Crystal; Symmetry; Case; Theory; N(E) within ~0.4 eV of E_F [states/eV per atom]; Spin polarization near the Fermi level [%]; net spin magnetization integrated over the cell [Bohr magnetons]; Largest atomic spin magnetic moment [Bohr magnetons]
CoAg; P3̄m1, no. 164; Au dopant on an Ag site (Au_Ag) (site 3 of 3), x_Au = 16.7%; AM05; 0.859; -60.12; 9.505; 1.662